r²SCAN+D3(BJ) predicts that Nb2 S6 V1 (Cm, No. 8) (remark: doubtful: the reference from which the result counts may be unsound) has a formation energy referenced to the R3m phases of NbS2 and VS2 of -7.322 meV per atom.